{"formula": "Fe2CuAl", "sg": "I4/mmm", "xc": "PBE", "crystallographic density Dx [g/cc]": 6.86, "energy relative to the most stable decomposition products [meV/atom]": 42, "crystal binding energy relative to isolated atoms [eV per atom]": 4.35, "electronic DOS g(EF) [per eV per atom]": 0.45}
{"formula": "Cs2SnAs2S6", "sg": "P-3m1", "xc": "r2SCAN+rVV10", "crystallographic density Dx [g/cc]": 3.89, "energy relative to the most stable decomposition products [meV/atom]": -33, "crystal binding energy relative to isolated atoms [eV per atom]": 3.46}
{"formula": "Hf3Re3B2As", "sg": "#174", "xc": "r²SCAN", "crystallographic density Dx [g/cc]": 15.36, "energy relative to the most stable decomposition products [meV/atom]": 104, "crystal binding energy relative to isolated atoms [eV per atom]": 7.00, "electronic DOS g(EF) [per eV per atom]": 0.51}
{"formula": "LaFeTh2N5", "sg": "I4/mcm", "xc": "r²SCAN", "crystallographic density Dx [g/cc]": 9.24, "energy relative to the most stable decomposition products [meV/atom]": 74, "crystal binding energy relative to isolated atoms [eV per atom]": 6.27, "electronic DOS g(EF) [per eV per atom]": 0.21}
{"formula": "KNaSeF6", "sg": "#11", "xc": "r²SCAN", "crystallographic density Dx [g/cc]": 2.85, "energy relative to the most stable decomposition products [meV/atom]": 59, "crystal binding energy relative to isolated atoms [eV per atom]": 3.42}
{"formula": "LaTl2", "sg": "#65", "xc": "r²SCAN", "crystallographic density Dx [g/cc]": 10.15, "energy relative to the most stable decomposition products [meV/atom]": 52, "crystal binding energy relative to isolated atoms [eV per atom]": 3.15, "electronic DOS g(EF) [per eV per atom]": 0.58}
{"formula": "K2CuAlC6", "sg": "#74", "xc": "r²SCAN", "crystallographic density Dx [g/cc]": 2.18, "energy relative to the most stable decomposition products [meV/atom]": 353, "crystal binding energy relative to isolated atoms [eV per atom]": 5.22}
{"formula": "rock-salt tantalum(IV) carbide", "sg": "#225", "xc": "r²SCAN", "crystallographic density Dx [g/cc]": 14.43, "crystal binding energy relative to isolated atoms [eV per atom]": 8.47, "electronic DOS g(EF) [per eV per atom]": 0.30, "lab value": "density 14.5 g/cm³ (cubic, 293 K), cohesive energy 1635 kJ/mol (B1)"}
{"formula": "CsMn2AsPo", "sg": "P4/mmm", "xc": "r2SCAN+rVV10", "crystallographic density Dx [g/cc]": 5.88, "energy relative to the most stable decomposition products [meV/atom]": 11, "crystal binding energy relative to isolated atoms [eV per atom]": 3.31}
{"formula": "CeNi4B", "sg": "#191", "xc": "r²SCAN", "crystallographic density Dx [g/cc]": 8.64, "crystal binding energy relative to isolated atoms [eV per atom]": 5.22, "electronic DOS g(EF) [per eV per atom]": 0.79}
{"formula": "rubidium germanium trichloride", "sg": "#11", "xc": "r2SCAN+rVV10", "crystallographic density Dx [g/cc]": 2.97, "energy relative to the most stable decomposition products [meV/atom]": -28, "crystal binding energy relative to isolated atoms [eV per atom]": 3.33}
{"formula": "trirutile Li2CrF6", "xc": "PBE", "crystallographic density Dx [g/cc]": 3.06, "energy relative to the most stable decomposition products [meV/atom]": -26, "crystal binding energy relative to isolated atoms [eV per atom]": 4.32, "electronic DOS g(EF) [per eV per atom]": 0.37}